Computed values

hydroxylated β-Ga₂O₃(010) (initially 5.8 terminal and 5.8 bridging OH/nm²) with 8.7 OH/nm² replaced by Cl, removal of one surface atom as GaCl3(g), simulation cell with a 1.37 nm² cross-section parallel to the surface; r²SCAN+rVV10 (remark: not checked against measurements; a rebuilt layer, which a real surface needn't reach; an upper bound); ΔE_removal at the most favorable site found, with any ligands drawn from the surface 1.58 eV